{"formula": "[Sn(OH)2(H2O)]⁰(aq)", "case": "S = 0 state in trigonal-pyramidal geometry", "xc": "B3LYP-D4/C-PCM with 12 explicit outer waters", "mean bond length from Sn to hydroxide [Å]": 2.107, "mean bond length from Sn to water [Å]": 2.325, "mean number of hydrogen bonds donated to the outer waters": 3, "mean number of hydrogen bonds accepted from the outer waters": 4.5}